First-principles data

1. clean (111) surface of copper, reaction Hf(OtBu)4 → Hf(OtBu)3* + OtBu* (Hf(OtBu)4 = tetrakis(tert-butoxo)hafnium), supercell area of 1.48 nm²: optB88-vdW//r2SCAN+rVV10 (remark: not checked against measurements) reaction energy to the adsorbed products relative to the separated reactants (annealed surface) -1.66 eV
2. Ru(0001), with a quarter layer of O in hcp hollows (2×2), surface Ru atom (bonded to O and 9 Ru, and to Mo of the adsorbate; 1.1 Å below the adsorbate-free surface's top heavy atom) beside reacted MoOCl4 (split into Cl3MoO (on O and Ru) and Cl (on Ru)), coverage 0.99 per nm²: r2SCAN+rVV10 (remark: other products may be lower) d_Ru-O 2.06 Å, smallest bond length d(Ru–Ru) 2.58 Å, largest bonded Ru–Ru distance 2.84 Å, interatomic distance of the Ru-Mo bond (substrate to adsorbate) 2.48 Å
3. tetragonal ditantalum silicide (I4/mcm, no. 140): PBEsol + Boltzmann transport (remark: the same calculation in r2SCAN missed its lab check) ρ_a(295 K), phonon-limited 43.5 micro-ohm cm, electron-phonon resistivity at 295 K along [001] 27.6 micro-ohm cm, ρ_ph,avg at 295 K (average over directions) 36.5 micro-ohm cm
4. L21 ScAg2In, r2SCAN-relaxed structure: r2SCAN + SOC + Boltzmann transport with a constant relaxation time (remark: the same calculation in r2SCAN missed its lab check on Hall coefficients for a constant mean free path; the mean Hall coefficient's sign depends on the scattering that is assumed) low-field ordinary Hall constant at 295 K (positive if hole-like) -0.461 ×10⁻¹⁰ m³/C
5. Ru-doped Nb(110) (one substitutional dopant, site 4.6 Å below the surface): BEEF-vdW on rescaled rev-vdW-DF2 geometries (remark: the same calculation in rev-vdW-DF2 missed its lab check on pure metals) formation energy of substitutional Ru on the Nb site (referenced to the elemental solids) -1.07 eV
6. amorphous oxide of Ga and Zn in the atomic ratio 5:1, H atom (of a hydroxyl; nearest O at 1.044 and 1.41 Å; its O has Ga at 1.84 Å (which has 4 O), Ga at 1.89 Å (5 O)) at interstitial H (charge +1; as a hydroxyl; nearest metals Ga at 2.3 Å, Ga at 2.4 Å, Zn at 2.4 Å, Ga at 2.7 Å and Ga at 2.8 Å): LAK on r2SCAN geometries (remark: such values missed their lab check, which had only other elements; a learned potential made the glass) NQCC C_Q for ²H 0.105 MHz, asymmetry parameter η of the electric field gradient tensor 0.13
7. the 180° domain wall on (31-40) in wurtzite ZnO, an IDB* with a kink every 3½ cells, whose step moves those kinks: PBEsol (remark: not checked against measurements) E_DW 178.6 mJ/m², DW migration barrier (whole wall, one step) 63.6 mJ/m², ΔP between the adjacent domains 170.6 μC/cm²
8. unsupported 8-cation-layer (101) slab cleaved from ferroelectric o-ZrO2 (Pca21), polar axis [001], adsorbates: F⁻ (positive face) and H⁺ (negative face), 1 each per 37 Å²: r2SCAN on r2SCAN+rVV10 geometries (remark: not checked against measurements; sensitive to the arrangement of H) vacuum-level shift on going from the negatively to the positively polarised face 0.67 eV
9. Al3Sc (Pm-3m), slip by 1/2[1-10] on (111), between atomic planes 2.38 Å apart, under 2% compressive biaxial strain in the plane: r2SCAN (remark: not checked against measurements) unstable stacking fault energy γ_usf with in-plane relaxation also allowed 751 mJ/m², u_max/u_slip on the γ-line, relaxed both normal to the plane and sideways 0.76
10. c-indium sesquioxide, sodium at the indium position (NaIn), Wyckoff position 24d, 6 O neighbors, mean distance 2.19 Å, chemical potentials referenced to the elemental phases (Δμ_i = 0): rev-vdW-DF2 with HSE06 band edges (remark: not checked against measurements) formation energy (E_F = E_g/2) 3.78 eV, favoured charge state with the Fermi energy at the middle of the band gap 0.00 e
11. anatase TiO2 with 4 F for O and 1 Ti vacancy in 16 formula units, lowest arrangement found, stress-free, space group C2, the ideal anatase cell's axes a ≤ b: LDA (remark: not checked against measurements; includes local shifts around the defects) avg. Ti polar shift ∥ a 0.006 Å, average b-axis polar displacement of titanium atoms 0.006 Å, mean Ti polar displacement ⟨u_c⟩ 0.000 Å, ionic polarisation using formal charges 1.8 μC/cm²
12. transformation of H3PO4 + Si(OH)(OSiH3)3 into Si(OH)(OSiH3)2(OP(O)(OH)2) + SiH3(OH) with H2O as the solvent, 1 M in pure H2O, no dissociation, no explicit solvent waters: ωB97M-V/SMD//B3LYP-D4 (remark: checked against only a few measurements) G(products) − G(reactants) at 25 °C 7.9 kJ/mol, ΔE_rxn (electronic) -0.2 kJ/mol